With r2SCAN with HSE06 band edges, we obtain for a Mo interstitial (Mo_i) in tetragonal BaTiO3 (remark: the perfect host is probably unstable at 0 K; a lower state may be missing; an unsure finite-size correction; such peaks were too low in GaN) an emission peak energy for radiative electron capture in charge state +6 of 0.77 eV.
With ωB97M-V//ωB97X-D3(BJ), we obtain for gaseous Co(EtCp)2⁻ (anion of: bis(ethylcyclopentadienyl)cobalt) a 2S+1 (ground state) of 3.
With HSE06 on r2SCAN geometries, we obtain for an In atom (neighbours O at 2.09, 2.17, 2.20, 2.23 and 2.56 Å; nearest metal Ga at 2.95 Å; 1.97 Å from the defect) at an O vacancy (charge +1; the missing O was bonded to 2 In and 1 Ga; nearest metals In at 2.0 Å, Ga at 2.0 Å, In at 2.7 Å, Ga at 2.9 Å and Zn at 3.3 Å) in underdense amorphous InGaZnO4 of density 5.53 g/cm³ (remark: not checked against measurements; a learned potential made the glass; this method's Ga and In couplings were 30 to 70% too small in two measured radicals; the isotropic part lacks core polarization; this form is never the stable one in HSE06) an isotropic ¹¹⁵In HFCC of 1583 MHz, a ¹¹⁵In HFCC (smallest-magnitude principal component) of 1509 MHz, a ¹¹⁵In A-tensor principal value (middle by absolute value) of 1516 MHz and a largest-magnitude eigenvalue of the In-115 hyperfine matrix of 1725 MHz.
Calculations on H interstitial near the amorphous Al2O3/amorphous SiO2 interface (on the a-SiO2 side, 1.5 Å from interface 2, bonds: 1 O at charge +1, 1 Al at charge -1, Fermi level at the valence band maximum of a-Al2O3, chemical potential from H2 molecules) with DFT (r2SCAN) (remark: one site in one model; its depth differs with its charge; not checked against measurements) yield a defect formation energy in charge state -1 of 3.28 eV.
Calculations on B2H6 adsorbed on amorphous Si3N4 with surface densities of 4.3 NH2 and 4.3 NH per nm² (A = 1.16 nm², P = 10 Pa) with transition-state theory on ωB97M-V//r2SCAN+rVV10 (remark: not checked against measurements; one patch of a glass that a learned potential made; the slab has a lower form) yield a log10 θeq of the intact molecule at 250 °C, neglecting reactions of -7.0.
Calculations on CO adsorbed on Mo(110) precovered with 7.1 CO per nm² (1.12 nm² cell) with RPBE//rev-vdW-DF2 (remark: the same calculation in rev-vdW-DF2 missed its lab check on clean surfaces) yield an adsorption energy E_ads (negative = bound) of -1.01 eV and a change in adsorption energy relative to the clean surface (positive = weaker binding) of 0.44 eV.
With rev-vdW-DF2, we obtain for the CH3Cl adsorbate on the Co/Si-terminated CoSi2(110) facet (remark: this method missed its lab check on binding energies) a G_ads (harmonic), 10 Pa, 200 °C of 0.56 eV, a G_ads (harmonic), 10 Pa, 300 °C of 0.77 eV and a G_ads (harmonic), 10 Pa, 400 °C of 0.98 eV.
Calculations on the Cl_O defect in a-In-Ga-Zn-O with a cation ratio of In:Ga:Zn = 2:2:1 (O site, originally CN = 3 with r(O–Ga) = 1.82, 1.86 Å and r(O–Zn) = 1.95 Å, EC − EF = 0, w.r.t. ½Cl2 and ½O2) with hybrid DFT (HSE06) (remark: a learned potential made the glass; not checked against measurements; one site in one model) yield a formation energy in charge state +1 of 2.06 eV.
With DFT (r2SCAN), we obtain for a Mo-for-Al substitution (Mo_Al) in ordered Ga0.25Al0.75P in P-43m (chemically ordered alloy) (remark: this charge state isn't settled) a nearest-neighbour Mo–P distance, charge state 0 of 2.37 Å and a Mo off-site displacement, q = 0 of 0.01 Å.
Calculations on a Re-for-Al substitution (Re_Al) in α-Al2O3 in R-3c with DFT (r2SCAN) yield a nearest-neighbour Re–O distance, charge state -2 of 2.16 Å and a Re off-site displacement, q = -2 of 0.15 Å.
With r2SCAN on r2SCAN+rVV10 geometries, we obtain for a surface C atom (bonded to 3 H; 1.0 Å below the adsorbate-free surface's top heavy atom) beside reacted OH (bonded to the surface, from which CH3 came loose) on amorphous SiO2 bearing 4.1 silicon-bound CH3 groups per square nanometer (at a coverage of 0.69/nm²) (remark: one small patch, and a learned potential made the glass; other products may be lower; less sure, as electrons probably drifted into a level that the hole pulls down) an atoms-in-molecules (AIM) charge on C with the core vacancy present and its charge counted of -0.77 e and a local spin magnetic moment on C in the core-hole state of 0.66 μ_B.
With B2GP-PLYP-D3(BJ)//ωB97X-D3(BJ), we obtain for gaseous ZrCpBr (name: bromo(cyclopentadienyl)zirconium) (remark: not checked against measurements) an ionization energy without geometry relaxation of 6.34 eV, an IE_ad of 6.33 eV and an electron affinity (vertical) of 0.68 eV.
With ωB97X-D3(BJ), we obtain for an intermediate of the gas-phase ligand exchange Ru(EtCp)(dmpd) + Al(CH3)3 → Ru(EtCp)(CH3) + Al(dmpd)(CH3)2 (singlet, with both the old and the new bonds; dmpd: 2,4-dimethylpentadienyl) a r(Ru–C) of the scissile bond of 2.07 Å, a Ru-C Mayer bond order (bond broken by the reaction) of 1.89, a r(Al–C) of the scissile bond of 2.15 Å, an Al-C Mayer bond order (bond broken by the reaction) of 0.50, a Ru–C distance (bond formed in the reaction) of 2.22 Å and a Mayer bond index of the Ru-C bond that the reaction creates of 0.64.
Calculations on a divacancy (V2) (V_Si–V_Si) in diamond cubic Si in Fd-3m (charge +1, spin 1/2, about C2h symmetry, nucleus: Si with 3 Si at 2.33 to 2.34 Å, with the most spin, mean of 2 alike) with PBEsol on HSE06 geometries (remark: the ground state is unsure; not the lowest state that a search found) yield a N↑ − N↓ in the atom's Voronoi cell of 0.255 electrons.
Calculations on the reaction O-H* + Ru(EtCp)2 → O-Ru(EtCp)* + EtCpH (first ligand exchange) on hydroxylated monoclinic HfO2(-111) with 2.3 terminal and 2.3 bridging OH/nm² (periodic surface cell, 1.31 nm²) with RPBE//r2SCAN+rVV10 (remark: not checked against measurements; the reference surface relaxed to a lower form) yield an adsorption energy before reaction (negative if bound) of 0.50 eV, a ΔE_rxn from the separated reactants to the separated products of 2.05 eV, a reaction energy at the most stable site found, from separated reactants to separated products of 1.57 eV, a ΔE_rxn from the separated reactants to the adsorbed products, prior to desorption of 2.64 eV and a desorption energy of the gas-phase product of -0.59 eV.
Calculations on the reaction O-H* + SiH3(NiPr2) → O-SiH3* + HNiPr2 (first ligand exchange) on germanium (100)-(2×1) surface passivated with one OH and one H per dimer, OH groups in a line on one side of the dimer row (periodic surface cell, 1.28 nm²) with ωB97M-V//r2SCAN+rVV10 (remark: not checked against measurements) yield an adsorption energy before reaction (negative if bound) of -0.78 eV, a ΔE_rxn from the separated reactants to the separated products of -0.72 eV and a reaction energy at the most stable site found, from separated reactants to separated products of -0.80 eV.
Calculations on a H-for-O substitution (H_O) in α-TeO2 with G0W0 from r2SCAN + r2SCAN relaxation energies (remark: the host's gap may be too narrow; the carriers probably lie mostly on the host's atoms; not converged with the cell's size; not checked against measurements) yield a transition level ε(+1/-1) measured from the VBM of 3.13 eV.
With DFT (r2SCAN), we obtain for an O atom (bonded to 4 In; 3.42 Å from the defect) at interstitial H (charge -1; as a hydroxyl; nearest metals In at 2.6 Å, In at 2.7 Å, In at 3.0 Å, Zn at 3.0 Å and In at 3.2 Å) in a-InGaZnO (In:Ga:Zn = 4:2:3) (remark: such values missed their lab check; a learned potential made the glass; metals trap two of the electrons, and in HSE06 such forms are almost never as stable as charge +1) a ¹⁷O quadrupolar coupling constant C_Q of 2.29 MHz and an EFG asymmetry parameter η of 0.51.
Calculations on N2 adsorbed on Rh(111) with a precoverage of 4.0 NH nm⁻² (cell cross-section 1.01 nm^2) with r2SCAN+rVV10//rev-vdW-DF2 (remark: the same calculation in rev-vdW-DF2 missed its lab check on clean surfaces; the slab's lower magnetic state isn't used) yield an adsorption energy E_ads (negative = bound) of -0.68 eV and a change in adsorption energy relative to the clean surface (positive = weaker binding) of 0.08 eV.
Calculations on a random distribution of Si on the Co sublattice of CoSi in P213 (3.1 defects per 100 lattice sites, i.e. 6% of the Co sublattice) with DFT (PBEsol) yield a typical Co–Co nearest-neighbor distance of 2.68 Å, a typical shortest Co–Si distance for each Co atom of 2.29 Å and a typical Si–Si nearest-neighbor distance of 2.60 Å.
With PBEsol + defect scattering theory, we obtain for vanadium on a lattice site in Ru in P63/mmc an average residual resistivity per at.% over crystal directions, dilute limit of 2.13 μΩ cm per at.%.
Calculations on the Ti(NH)F4 adsorbate on the N/Ti-terminated TiN(100) facet with RPBE//rev-vdW-DF2 (remark: the same calculation in rev-vdW-DF2 missed its lab check) yield an energy of formation from Ti(s), HF(g), NH3(g) and H2(g) of -7.34 eV.
With r2SCAN on HSE06 geometries, we obtain for the N-vacancy pair (N_O–V_O) in wurtzite ZnO (charge 0, spin 1/2, about Cs symmetry, nucleus: O with 4 Zn at 1.97 to 1.99 Å, 3.78 Å from the atom with the most spin) (remark: this charge is never the stable one; in a test radical the isotropic part was over 25% off the all-electron value) a ¹⁷O hyperfine coupling (Axx + Ayy + Azz)/3 of -18.9 MHz and an anisotropic ¹⁷O hyperfine coupling constant b (A∥ = a + 2b) of -4.39 MHz.
With DFT (LDA), we obtain for La-doped tetragonal (P42/nmc) Hf0.75Zr0.25O2 with La on 6.25% of cation sites and compensating vacancies on 1.56% of O sites (0 GPa, Hf23Zr7La2O63 quasirandom supercell, single configuration) (remark: not checked against measurements; the tetragonal cell is distorted, and is tetragonal only on average; the cell is held, and may deform if free) a mean electronic dielectric constant of 5.24.